Simulation summary

tetragonal Tb2Ni2Sn [P4/mbm], (100) face, no spin
functional: r2SCAN
surface energy: 1.4 J/m2

tetragonal CuGa3As2Te2 [P-4m2], (114) face
functional: r2SCAN
surface energy: 0.5 J/m2

koutekite (Cu5As2), (011) face
functional: r2SCAN
remark: perhaps lowered by a distortion
surface energy: 0.6 J/m2

hexagonal Ir2Sn3 [P63/mmc], (0001) face
functional: PBEsol
surface energy: 0.9 J/m2

tetragonal Sc3Si [P42/n], (121) face
functional: r2SCAN
surface energy: 1.4 J/m2

monoclinic Li5YS4 [P2/m], (11-1) face
functional: r2SCAN
surface energy: 0.4 J/m2

Cd3SiO5 [P4/nmm], (101) surface
functional: r²SCAN+rVV10
surface energy: 1.1 J/m2

Hf15ReO32 [Cm], (010) surface
functional: r2SCAN
surface energy: 1.4 J/m2